tantalum pentoxide (Ta2O5) (Cmmm), +1.6% biaxial strain parallel to (001), zero out-of-plane strain
functional: PBEsol
energy relative to the unstrained cell: 12.47 meV/atom
mean in-plane stress, positive in tension: 8.699 GPa